Calculated properties

Crystal & Symmetry & Case & Functional & Remark & Result \\
\hline
Rb2PbGe2Se4 & C2/m & - & DFT (PBEsol) & - & ΔH_f -0.64 eV/atom \\
rhombohedral Mg4RhPd2Au & R-3m, no. 166 & (11-20) slab, t_film = 4.5 Å & DFT (PBEsol) & - & surface energy σ 1.20 J/m2 \\
chalcopyrite CuInS2 & - & palladium substituting for indium (Pd_In), on 1 of 8 sublattice sites & r²SCAN+rVV10 & doubtful: it includes the strain energy of another functional's geometry & energy of substitution 1.83 eV \\
sodalite-type Ca4Al6O13 & - & nickel substituting for aluminum (Ni_Al), on 1 of 12 sublattice sites & hybrid DFT (HSE06) & - & energy of substitution 5.95 eV \\
rhombohedral La2Sc & R32, no. 155 & (10-10) slab, t_film = 5.3 Å & DFT (PBEsol) & - & surface energy σ 0.95 J/m2 \\
rhombohedral BaCa & R-3m, no. 166 & strontium substituting for calcium (Sr_Ca), on 1 of 16 sublattice sites & DFT (PBEsol) & - & DOS near E_F (about ±0.4 eV) 1.468 states/eV per atom \\
tetragonal MnGaGe & P4/nmm, no. 129 & indium substituting for germanium (In_Ge), on 1 of 8 sublattice sites & DFT (r2SCAN) & - & lattice parameter along the a axis 4.080 Å; unit-cell parameter c 5.925 Å; mean distance between the dopant and its 9 nearest neighbours 2.795 Å; atomic volume change ΔΩ/Ω_0 2.712 % \\
tetragonal ScHf2Ir9 & P4/mmm, no. 123 & - & DFT (PBEsol) & - & DOS near E_F (about ±0.4 eV) 0.841 states/eV per atom \\
orthorhombic SrPdIn2Ga2 & Cmc2_1, no. 36 & - & HSE12s & - & calculated band gap E_g 0.00 eV \\
Ce5Fe2B6 & R-3m & neutral Ce vacancy (14-fold site), 52-atom cell & DFT (r2SCAN) & doubtful: this method may have relaxed the cell to another structure than the given one & average outward displacement of the defect's nearest neighbors 0.289 Å; greatest distance moved by any host atom 0.289 Å \\
tetragonal La2Hf2O5Se2 & I4/mmm, no. 139 & - & hybrid DFT (HSE06) & - & volume 18.5 Å3/atom \\
cubic Ni2GeS4 & Fd-3m, no. 227 & - & DFT (r2SCAN) & - & lattice parameter along the a axis 9.772 Å; mass density 4.531 g/cm3; mean nearest-neighbor separation 2.327 Å; mean Ge–neighbor distance (4 nearest neighbors) 2.328 Å \\